{"formula": "Hf(NMe2)4 adsorbed on Ge(100)-(2×1), with one SH and one H on each dimer, and every SH on the same side of the row", "case": "coverage 0.78 per nm², reacted: HfC8H25N4 (with H from the surface, on S)", "xc": "RPBE-D3//r2SCAN+rVV10", "remark": "not checked against measurements; other products may be lower", "reactive adsorption energy E_ads vs. gas-phase adsorbate (more negative = stronger binding) [eV]": -1.44}